First-principles data

formula	space group	system	functional	remark	result	lab value
thallium arsenic selenide(11-20) surface	R3m	thickness t = 9.8 Å	HSE06@PBE	-	calculated lowest direct bandgap 1.851 eV	bulk Tl3AsSe3 (R3m): band gap 1.3 eV
scheelite-type CaMoO4	I41/a	Sc substituting for Ca, 1 in 8	optB86b-vdW	-	total spin moment ms of the cell 1 μ_B; maximum site-projected spin moment 0.293 μ_B	-
Cd₂HgS₂Se	Imm2	P replacing Se (P_Se), 1 in every 5 substituted	DFT (PBEsol)	doubtful: the moment doesn't fit the electron count, so bands are partly filled on this k-mesh	total spin moment ms of the cell 0.781 μ_B; maximum site-projected spin moment 0.121 μ_B	-
Ge6TeSe2S3	P1	-	DFT (PBEsol)	doubtful: the gap is so narrow that the bands may be inverted	directional harmonic mean hole mass ⟨1/mh*⟩⁻¹ 0.141 m0	-
Nb8Mn	I4/mmm	(100) surface, 4.8 Å film	r2SCAN+rVV10	-	D(E) averaged from about 0.2 eV below to about 0.2 eV above EF 1.141 states/eV per atom	-
In₄Ga₂N₃As₃	P3m1	-	vdW-DF3-opt2	-	D(E) averaged from about 0.4 eV below to about 0.4 eV above EF 0.151 states/eV per atom	-
NpSeO₅	P2₁/m	isolated sheet, 2L	rVV10	doubtful: the run may have ended in a false, metastable or unconverged electronic or spin state	ionization potential (IP) 6.06 eV	-
Ga₄Te₂SeS	-	neutral Ga vacancy defect (Vac_Ga) (site 7 of 8) in a sheet, supercell of 32 atoms	TM	doubtful	total spin moment ms of the cell 0.333 μ_B; maximum site-projected spin moment 0.075 μ_B	-
Zn₂Ge₂P₃As	C2	-	r2SCAN meta-GGA	-	mean atomic volume 20.5 Å3/atom	-
Y₃C₂(11-20) surface	P-3m1	thickness t = 3.6 Å	r2SCAN meta-GGA	-	calculated energy gap 0.00 eV	-
niobium oxide dibromide	C2	isolated sheet, 1L	r2SCAN+D3(BJ)	-	E_form -1.85 eV atom⁻¹	-
WMo₅N₆	R32	neutral W vacancy defect (Vac_W), 48-atom host supercell, chemical potentials taken from the elemental phases	DFT (PBEsol)	-	formation energy E_f -0.98 eV	-
TaPd	P4/mmm	-	HSE06 hybrid DFT	doubtful: it includes the strain energy of another functional's geometry	E_form -0.35 eV atom⁻¹	-
Ni7Al	Fm-3m	neutral Ni vacancy (next to 12 Ni), 32-atom cell	r2SCAN meta-GGA	-	D(E) averaged from about 0.4 eV below to about 0.4 eV above EF 0.934 states/eV per atom; spin polarisation in the vicinity of the Fermi level -64.59 %; total spin moment ms of the cell 15.78 μ_B; maximum site-projected spin moment 0.953 μ_B	-
Sr2FeTaO6	P21/c	(010) surface, 11.2 Å film	HSE06 hybrid DFT	not the ground state	mean nearest-neighbor separation 2.023 Å; distance between the top and bottom atomic planes of the slab 10.42 Å; minimum interatomic distance 1.779 Å	-
rubidium calcium chloride(100) surface	P4/mbm	thickness t = 11.0 Å	r2SCAN meta-GGA	-	surface formation energy 0.30 J m⁻²	-
Na₃Ca₂BiO₆	Fddd	-	DD-r2SCANH	doubtful	calculated widest band gap in the vicinity of the Fermi level 4.317 eV	-
Ca₅InSi₂	Fmmm	neutral native Si interstitial (Siᵢ), 32-atom host supercell, chemical potentials taken from the elemental phases	PET-OMat-S (machine-learned potential)	-	formation energy E_f 0.36 eV	-
Co₆HfZr₂Si₆	Fmmm	-	SevenNet-0 (machine-learned potential)	-	G_VRH 56.04 GPa; Hill-averaged Young's modulus 151.8 GPa; Poisson's ratio (Hill) 0.355; longitudinal sound velocity vl (polycrystalline) 5.869 km/s; vt (polycrystal) 2.784 km/s; elastic Debye temperature θD 391.4 K	-
MgZn₃Te₄(11-20) surface	P3m1	thickness t = 6.5 Å	r2SCAN meta-GGA	-	ionization potential (IP) 5.78 eV	-
Sc₃VO₆	R-3	Hf replacing vanadium (Hf_V) (site 2 of 2), 1 in every 4 substituted	HSE06 hybrid DFT	doubtful	calculated widest band gap in the vicinity of the Fermi level 2.196 eV	-
HgCoC₄N₄Se₄	I-4	B replacing C (B_C), dopant: B, 12.5%	r2SCAN meta-GGA	-	a 11.26 Å; lattice parameter c 4.906 Å; mean separation between the doped site and its nearest neighbour (NN) 1.292 Å; ΔV_atom/V_atom 0.444 %	-
SrPdGe₃	I4mm	Au replacing Pd (Au_Pd), 1 in every 5 substituted	TM	doubtful: it includes the strain energy of another functional's geometry	substitutional energy 0.80 eV	-
Cr₂Rh	Fd-3m	Ni replacing Cr (Ni_Cr), 1 in every 16 substituted	r2SCAN meta-GGA	-	a 6.623 Å; mean dopant–neighbour distance over the 6 closest atoms 2.353 Å; ΔV_atom/V_atom -0.163 %	-
MoWPt4	P6/mmm	-	RPA@r2SCAN	-	ΔH_mix relative to MoPt₂ (P6/mmm) and WPt₂ (P6/mmm) 7.568 meV/atom	-
Rh₃Ga(111) surface	Pm-3m	thickness t = 6.6 Å	DFT-LDA	-	WF 5.23 eV	-
YbHg₂	P6/mmm	-	DFT (PBEsol)	-	D(E) averaged from about 0.2 eV below to about 0.2 eV above EF 1.825 states/eV per atom; average vF 1.811 10⁵ m/s; G_VRH 24.82 GPa; Hill-averaged Young's modulus 65.20 GPa; elastic stiffness constant C11 124.1 GPa; elastic stiffness constant C12 64.20 GPa	-
K₂BC₃N₃(010) surface	Fdd2	thickness t = 10.0 Å	DFT-LDA	-	CBM depth below vacuum 1.61 eV	-
AgCu2PS4	Pmn21	-	MN12-SX	-	calculated widest band gap in the vicinity of the Fermi level 2.596 eV; calculated occupied-unoccupied gap 2.596 eV	-
Li2TlAsS4	I-42m	(100) surface, 9.9 Å film	r2SCAN+SOC	-	CBM depth below vacuum 4.12 eV	-
Nb₅Te₄	I4/m	Cd replacing Nb (Cd_Nb) (12-fold site), 1 in every 15 substituted	rMS-RPBEl	doubtful: it includes the strain energy of another functional's geometry	substitutional energy 2.03 eV	-
Cu₂HgSiSe₄	I-42m	neutral native Hg interstitial (Hgᵢ), 32-atom host supercell, chemical potentials taken from the elemental phases	PET-OMAD-S (machine-learned potential)	doubtful	formation energy E_f 2.21 eV	-